Computed values

Crystal, Symmetry, Case, Functional, Remark, Electron affinity (EA) [eV]
BiSb3Se3Te3, Cm, "2D sheet, 1 monolayer", PBEsol+D3, doubtful, 4.7